At the r2SCAN level, Al1 La4 O12 Sc3 (P-1) shows a static dielectric constant of 31.

At the r2SCANh level, Zn3Te2S (P21) shows a static dielectric constant of 10.

According to r2SCANh, Li2Ta2OSF8 (P4/n) has a static dielectric constant of 6.

At the HSE06 level, N3 W1 Y1 (C2/c) shows a static dielectric constant of 14.

According to HSEsol, La2 Pb1 Se4 (I-42d) has a static dielectric constant of 40.

According to r2SCAN, Sr2Zr7O16 (R-3) has a static dielectric constant of 20.

At the HSE06 level, C1 Ca2 Mg2 N4 (P63/mmc) shows a static dielectric constant of 11.

At the r2SCANh level, Mg1 Mo1 O6 Ti1 (R3) shows a static dielectric constant of 25.

At the r2SCANh level, Dy1 S3 Sc1 (Pnma) shows a static dielectric constant of 19.

At the r2SCAN+U, with HSE06's ε∞ level, Ni1 O6 Ta2 (P321) shows a static dielectric constant of 35. As measured, Ni1 O6 Ta2 (P42/mnm) has a static permittivity of 25 (ceramic, microwave frequency).

At the r2SCANh level, As12 Cd1 Mg3 S2 Si6 Zn4 (P1) shows a static dielectric constant of 11.

At the r2SCAN+U, with HSE06's ε∞ level, F5 Li1 Mn1 Na2 (Ima2) shows a static dielectric constant of 6.

At the r2SCAN+rVV10 level, Ba1 Cd1 S4 Si1 (Ama2) shows a static dielectric constant of 9.

According to HSEsol, Mg1 Te5 Zn4 (I-4) has a static dielectric constant of 9.

At the r2SCAN, with HSE06's ε∞ level, Gd2 O3 (C2/m) shows a static dielectric constant of 26. Measurements on Gd2 O3 (Ia-3) find a static permittivity of 12 (approximate).

According to r2SCAN, NaZnAlS3 (Cc) has a static dielectric constant of 7.